Calculated properties

At the r2SCAN level, MgRu<sub>2</sub>Sn<sub>2</sub> (#127) shows an interband ε2 (3 eV) of 9.6 and an interband ε2 (5 eV) of 14.
According to r2SCAN, SrRhAs (#109) has an interband ε2 (3 eV) of 6.1 and an interband ε2 (5 eV) of 4.7.
According to r2SCAN, CaCoRhB<sub>2</sub> (#119) has an interband ε2 (3 eV) of 7.5 and an interband ε2 (5 eV) of 6.7.
At the r2SCAN level, Hf<sub>2</sub>TiRh<sub>9</sub> (#123) shows an interband ε2 (3 eV) of 27 and an interband ε2 (5 eV) of 11.
According to r²SCAN+rVV10, Bi<sub>2</sub>Cu<sub>2</sub>InO<sub>4</sub>S<sub>2</sub> (#139) has an interband ε2 (0.5 eV) of 9.6, an interband ε2 (0.75 eV) of 0.48, an interband ε2 (1 eV) of 0.28, an interband ε2 (1.25 eV) of 0.35, an interband ε2 (1.5 eV) of 1.7 and an interband ε2 (2 eV) of 1.2.
According to r2SCAN, inverse Heusler Mn<sub>2</sub>CoSi (#216) has an interband ε2 (0.5 eV) of 18, an interband ε2 (0.75 eV) of 10, an interband ε2 (1 eV) of 14, an interband ε2 (1.25 eV) of 18, an interband ε2 (1.5 eV) of 16 and an interband ε2 (2 eV) of 19.
At the r²SCAN+rVV10 level, RhPtBi4 (P21/c) shows an interband ε2 (3 eV) of 16 and an interband ε2 (5 eV) of 6.1.
At the r2SCAN level, YScGa<sub>2</sub> (#38) shows an interband ε2 (0.5 eV) of 34, an interband ε2 (0.75 eV) of 27, an interband ε2 (1 eV) of 24, an interband ε2 (1.25 eV) of 21, an interband ε2 (1.5 eV) of 19 and an interband ε2 (2 eV) of 16.
At the r2SCAN level, Nb3AlC2 (P63/mmc) shows an interband ε2 (3 eV) of 18 and an interband ε2 (5 eV) of 10.
At the r2SCAN level, Pd<sub>2</sub>Ag<sub>4</sub>Au<sub>5</sub> (#12) shows an interband ε2 (0.5 eV) of 65, an interband ε2 (0.75 eV) of 33, an interband ε2 (1 eV) of 23, an interband ε2 (1.25 eV) of 16, an interband ε2 (1.5 eV) of 13 and an interband ε2 (2 eV) of 10.
At the r2SCAN level, KAu<sub>5</sub> (#191) shows an interband ε2 (0.5 eV) of 44, an interband ε2 (0.75 eV) of 11, an interband ε2 (1 eV) of 6.1, an interband ε2 (1.25 eV) of 5.6, an interband ε2 (1.5 eV) of 6.3 and an interband ε2 (2 eV) of 8.0.
At the r2SCAN level, LaRuZn4 (Cmmm) shows an interband ε2 (3 eV) of 15 and an interband ε2 (5 eV) of 7.7.
At the r2SCAN level, YAgGa<sub>3</sub> (#107) shows an interband ε2 (0.5 eV) of 15, an interband ε2 (0.75 eV) of 39, an interband ε2 (1 eV) of 59, an interband ε2 (1.25 eV) of 26, an interband ε2 (1.5 eV) of 30 and an interband ε2 (2 eV) of 35.
At the r2SCAN level, Cu<sub>5</sub>ZnGa<sub>2</sub> (#123) shows an interband ε2 (0.5 eV) of 27, an interband ε2 (0.75 eV) of 5.8, an interband ε2 (1 eV) of 2.4, an interband ε2 (1.25 eV) of 1.3, an interband ε2 (1.5 eV) of 1.0 and an interband ε2 (2 eV) of 5.5.
According to r2SCAN, CaPd<sub>4</sub>Ga<sub>2</sub>Al (#166) has an interband ε2 (3 eV) of 5.5 and an interband ε2 (5 eV) of 5.5.
According to r2SCAN, VW<sub>5</sub>Ir<sub>6</sub> (#71) has an interband ε2 (0.5 eV) of 18, an interband ε2 (0.75 eV) of 12, an interband ε2 (1 eV) of 18, an interband ε2 (1.25 eV) of 25, an interband ε2 (1.5 eV) of 29 and an interband ε2 (2 eV) of 27.